Computed values

When CsCuO in Cmcm, #63 is calculated with r2SCAN+rVV10 shifted to the HSE06 gap, the RI at 589 nm (along a) is 1.87, the refractive index at 589 nm for light polarized along b is 1.92 and the n (E ∥ c, λ = 589 nm) is 2.71.
When cesium telluride (Cs2Te) in Pnma, #62 is calculated with r2SCAN+rVV10 shifted to the HSE06 gap, the RI at 589 nm (along a) is 2.19, the refractive index at 589 nm for light polarized along b is 2.25 and the n (E ∥ c, λ = 589 nm) is 2.28.
We ran r2SCAN shifted to the HSE06 gap on CrV4S8 in P6_3/mmc, #194 and found that its real part of the refractive index at 589 nm with the electric field perpendicular to c is 3.76 and its n (E ∥ c, λ = 589 nm) is 3.12.
When Sm3CuGeS7 in P6_3, #173 is calculated with r2SCAN shifted to the HSE06 gap, the real part of the refractive index at 589 nm with the electric field perpendicular to c is 2.80 and the n (E ∥ c, λ = 589 nm) is 2.70.
When MgCr2V2S8 in Imm2 is calculated with r2SCAN shifted to the HSE06 gap, the RI at 589 nm (along a) is 3.09, the refractive index at 589 nm for light polarized along b is 3.36 and the n (E ∥ c, λ = 589 nm) is 3.22.
We ran r2SCAN+rVV10 shifted to the HSE06 gap on C6H2Cl4 in P2_1/c, #14 and found that its refractive index at 589 nm in a direction 21° from the a axis is 1.59, its refractive index at 589 nm for light polarized along b is 2.04 and its n at 589 nm along the indicatrix axis 34° from the crystallographic c axis is 2.06.
We ran r2SCAN shifted to the HSE06 gap on Ba2Fe2OS2F2 in I4/mmm, #139 and found that its real part of the refractive index at 589 nm with the electric field perpendicular to c is 2.19 and its n (E ∥ c, λ = 589 nm) is 2.01.
We ran r2SCAN+rVV10 shifted to the HSE06 gap on CuAlAt4 in I-4, #82 and found that its real part of the refractive index at 589 nm with the electric field perpendicular to c is 2.42 and its n (E ∥ c, λ = 589 nm) is 2.46.
When NaLi3Zr2S6 in C2/m, #12 is calculated with r2SCAN shifted to the HSE06 gap, the n at 589 nm along the indicatrix axis 6° from the crystallographic c axis is 2.57, the principal refractive index at 589 nm (axis close to the bc-plane normal) is 2.78 and the refractive index at 589 nm for light polarized along b is 2.89.
When Ga3O3N in Pm, #6 is calculated with r2SCAN shifted to the HSE06 gap, the refractive index at 589 nm in a direction 3° from the a axis is 1.90, the refractive index at 589 nm nearly normal to the ab plane is 1.91 and the refractive index at 589 nm for light polarized along b is 1.93.
When TlBi3O4Br2 in Amm2, #38 is calculated with r2SCAN shifted to the HSE06 gap, the RI at 589 nm (along a) is 2.51, the refractive index at 589 nm for light polarized along b is 2.51 and the n (E ∥ c, λ = 589 nm) is 2.36.
When CsMg4SbP2 in P4/mmm is calculated with r2SCAN+rVV10 shifted to the HSE06 gap, the real part of the refractive index at 589 nm with the electric field perpendicular to c is 2.92 and the n (E ∥ c, λ = 589 nm) is 2.94.
We ran r2SCAN+rVV10 shifted to the HSE06 gap on Na3La2PuTe6 in C2/m and found that its RI (λ = 589 nm, ⊥ ab plane) is 2.53, its refractive index at 589 nm for light polarized along b is 2.76 and its RI at 589 nm (along a) is 2.76.
When SrLaO2(O2) in Cm, #8 is calculated with r2SCAN shifted to the HSE06 gap, the refractive index at 589 nm in a direction 33° from the a axis is 2.51, the refractive index at 589 nm for light polarized along b is 2.57 and the n at 589 nm along the indicatrix axis 25° from the crystallographic c axis is 2.66.
When RbCeF4 in Pnma, #62 is calculated with r2SCAN+U shifted to the HSE06 gap, the RI at 589 nm (along a) is 1.51, the refractive index at 589 nm for light polarized along b is 1.52 and the n (E ∥ c, λ = 589 nm) is 1.51.
When SrNiF5 in P2_12_12_1, #19 is calculated with r2SCAN+U shifted to the HSE06 gap, the RI at 589 nm (along a) is 1.71, the refractive index at 589 nm for light polarized along b is 1.68 and the n (E ∥ c, λ = 589 nm) is 1.75.
We ran r2SCAN shifted to the HSE06 gap on La4Ti5O2S12 in Amm2, #38 and found that its RI at 589 nm (along a) is 2.85, its refractive index at 589 nm for light polarized along b is 2.75 and its n (E ∥ c, λ = 589 nm) is 2.70.
When Ba2ReH7 in Fmm2, #42 is calculated with r2SCAN shifted to the HSE06 gap, the RI at 589 nm (along a) is 2.16, the refractive index at 589 nm for light polarized along b is 2.26 and the n (E ∥ c, λ = 589 nm) is 2.16.
When C4H6Ag2Mo4N6O13 in P-1, #2 is calculated with r2SCAN+rVV10 shifted to the HSE06 gap, the refractive index at 589 nm in a direction 36° from the a axis is 2.07, the n at 589 nm along the indicatrix axis 55° from the crystallographic c axis is 2.17 and the n (λ = 589 nm, E at 15° to b) is 2.26.
We ran r2SCAN+rVV10 shifted to the HSE06 gap on PbNpBr6 in R-3, #148 and found that its real part of the refractive index at 589 nm with the electric field perpendicular to c is 2.19 and its n (E ∥ c, λ = 589 nm) is 2.20.
We ran r2SCAN shifted to the HSE06 gap on potassium thiogallate (KGaS2) in C2/c, #15 and found that its RI (λ = 589 nm, ⊥ ab plane) is 2.10, its refractive index at 589 nm for light polarized along b is 2.12 and its RI at 589 nm (along a) is 2.12.
We ran r2SCAN shifted to the HSE06 gap on Sr(N3)Br in P21/m and found that its refractive index at 589 nm for light polarized along b is 1.71, its refractive index at 589 nm nearly normal to the ab plane is 1.74 and its refractive index at 589 nm in a direction 6° from the a axis is 2.32.
When RbNaCeCl6 in P-31c is calculated with r2SCAN+rVV10 shifted to the HSE06 gap, the real part of the refractive index at 589 nm with the electric field perpendicular to c is 1.75 and the n (E ∥ c, λ = 589 nm) is 1.74.
When C10H9N3O2S2 in P-1 is calculated with r2SCAN+rVV10 shifted to the HSE06 gap, the n at 589 nm along the indicatrix axis 55° from the crystallographic c axis is 1.59, the n (λ = 589 nm, E at 23° to b) is 2.06 and the refractive index at 589 nm in a direction 33° from the a axis is 3.14.
When monoclinic ferric arsenate in P2_1/c, #14 is calculated with r2SCAN+U shifted to the HSE06 gap, the refractive index at 589 nm in a direction 17° from the a axis is 1.94, the n at 589 nm along the indicatrix axis 41° from the crystallographic c axis is 1.95 and the refractive index at 589 nm for light polarized along b is 1.97.
When Rb3PrPm2S6 in C2/m, #12 is calculated with r2SCAN+rVV10 shifted to the HSE06 gap, the RI (λ = 589 nm, ⊥ ab plane) is 2.18, the RI at 589 nm (along a) is 2.31 and the refractive index at 589 nm for light polarized along b is 2.31.
When strontium orthoplumbate (Sr2PbO4) in Pbam, #55 is calculated with r2SCAN shifted to the HSE06 gap, the RI at 589 nm (along a) is 2.10, the refractive index at 589 nm for light polarized along b is 2.15 and the n (E ∥ c, λ = 589 nm) is 2.14.
We ran r2SCAN shifted to the HSE06 gap on CaMgZn2O4 in I-42m and found that its real part of the refractive index at 589 nm with the electric field perpendicular to c is 1.87 and its n (E ∥ c, λ = 589 nm) is 1.85.
When HfTiS6 in Pm, #6 is calculated with r2SCAN+rVV10 shifted to the HSE06 gap, the RI (λ = 589 nm, ⊥ ab plane) is 3.00, the RI at 589 nm (along a) is 3.30 and the refractive index at 589 nm for light polarized along b is 3.42.
When HgIn2Se3S in P1, #1 is calculated with r2SCAN+rVV10 shifted to the HSE06 gap, the refractive index at 589 nm in a direction 39° from the a axis is 2.95, the n (λ = 589 nm, E at 33° to b) is 2.96 and the n at 589 nm along the indicatrix axis 16° from the crystallographic c axis is 3.02.
We ran r2SCAN+U shifted to the HSE06 gap on UMoO5 in C2/c, #15 and found that its n (E ∥ c, λ = 589 nm) is 0.87, its refractive index at 589 nm for light polarized along b is 1.87 and its refractive index n at 589 nm for polarisation normal to (100) is 2.84.
When FrRbTl2Cl8 in I-4, #82 is calculated with r2SCAN+rVV10 shifted to the HSE06 gap, the real part of the refractive index at 589 nm with the electric field perpendicular to c is 1.80 and the n (E ∥ c, λ = 589 nm) is 1.78.